We ran SCAN on TiTaO<sub>4</sub> (space group #31) (on the lattice of TiVO4) (remark: doubtful) and found that its electronic DOS in a window of about ±0.4 eV centered on the Fermi energy is 0.345 states/eV per atom and its spin polarization around the Fermi energy is 39.58 %.
When Mn<sub>2</sub>AsCl (space group #99) is calculated with RPBE (remark: doubtful), the electronic DOS in a window of about ±0.4 eV centered on the Fermi energy is 0.283 states/eV per atom.
We ran GGA-PBE on beta-Co (no spin) and found that its electronic DOS in a window of about ±0.4 eV centered on the Fermi energy is 2.088 states/eV per atom.
When K3BiNb2O9 (space group P4mm) (+3.6% biaxial strain in the (001) plane, other dimensions held) is calculated with rSCAN, the electronic DOS in a window of about ±0.4 eV centered on the Fermi energy is 0.196 states/eV per atom.
When WTi<sub>2</sub>SnS<sub>8</sub> (space group #12) is calculated with GGA-PBE, the electronic DOS in a window of about ±0.4 eV centered on the Fermi energy is 0.385 states/eV per atom, the Hill-averaged shear modulus G<sub>H</sub> is 25.90 GPa and the Young's modulus (Voigt–Reuss–Hill average) is 63.00 GPa.
When cubic Ti<sub>2</sub>C (+3% biaxial strain in the (001) plane) is calculated with DFT-LDA, the electronic DOS in a window of about ±0.4 eV centered on the Fermi energy is 0.597 states/eV per atom.
We ran r2SCAN+D3(BJ) on Ta2W2Se7Te (space group P1) (remark: doubtful: the cells may differ in a second way, such as a distortion that only some of them made, so their differences needn't come from the stated change) and found that its electronic DOS in a window of about ±0.4 eV centered on the Fermi energy is 0.452 states/eV per atom.
We ran r²SCAN on Hf<sub>2</sub>ZrTaSe<sub>8</sub> (space group #10) (remark: doubtful) and found that its electronic DOS in a window of about ±0.4 eV centered on the Fermi energy is 0.241 states/eV per atom.